First-principles data

Task: estimate the mTASK result for W6PtNi (space group P4/mmm).
Answer: theoretical band gap 0.00 eV

Task: estimate the DFT (r2SCAN) result for AlAu3O6 (space group C2/m) (+1% uniaxial strain along [010]).
Answer: theoretical band gap 1.07 eV